SnF4(001), ligand transfer F* + SiHCl(CH3)2 → Cl* + SiHF(CH3)2, which hands Cl to a top Sn atom (originally bonded to 6 F), 1.65 nm² cell
functional: r²SCAN+rVV10
Cl-Sn separation at the saddle point (bond formed in the reaction): 2.38 Å
Si-F separation at the saddle point (bond formed in the reaction): 2.42 Å
interatomic Si-Cl distance in the activated complex (bond cleaved by the reaction): 2.55 Å
interatomic F-Sn distance in the activated complex (bond cleaved by the reaction): 2.03 Å
lower-bound estimate of the imaginary harmonic frequency at the transition state: 195 cm-1